DFT results

Compound, Space group, Case, Theory, Remark, Result
La4PN3, #221, -, mBJ, -, calculated band gap 0.70 eV
Sn2GeSeTe2, #156, "(11-20) facet, 4.3 Å film", DFT (LDA), doubtful: it includes the strain energy of another functional's geometry, surface energy 0.40 J/m²
NbSi2C3, #156, "(11-20) facet, 9.4 Å film", MACE-MPA-0 (machine-learned potential), -, surface energy 1.99 J/m²
MoSi2-type Hf2Cu, -, "(110) facet, 11.0 Å film", revPBE, doubtful: it includes the strain energy of another functional's geometry, surface energy 1.80 J/m²
NbSSe, #6, "Se_{S}^0 defect (site 2 of 2), 36-atom cell, from the pure elements", PET-MAD-S 1.6 (machine-learned potential), doubtful: it includes the strain energy of another functional's geometry, defect formation energy 0.43 eV
HfTi4N5, C2/m, "C substituting for N (next to 2 Hf and 4 Ti), 1 in 15", DFT-PBE, -, substitution energy 1.52 eV
Ti5Ge3, #193, "H_{i}^0 defect, 32-atom cell, Ti-rich", DFT-PBE, -, defect formation energy -0.47 eV
TiWO5, #31, "(100) facet, 3.8 Å film", DFT-PBE, -, surface energy 0.40 J/m²
W2MoS3Se3, #8, "atomically thin sheet, 2 layers", PBE+D3(BJ), -, cleavage energy 0.56 J/m²
Cd5S4Te, R3m, "(11-20) surface, 4.2 Å film", DFT-PBEsol, -, mean distance to the nearest neighbour 2.481 Å; distance between the film's outermost nuclei 3.246 Å; shortest distance between two atoms 2.447 Å
B6AsN5, #157, -, DFT-PBEsol, -, density 4.148 g/cm³; mean distance to the nearest neighbour 1.623 Å; lattice constant a 4.664 Å; lattice constant c 4.458 Å; mean distance from As to its 4 nearest neighbours 1.911 Å; mean distance from N to its 4 nearest neighbours 1.616 Å
zinc-blende AlAs, -, "(110) facet, 8.1 Å film", DFT (LDA), doubtful: it includes the strain energy of another functional's geometry, surface energy 0.88 J/m²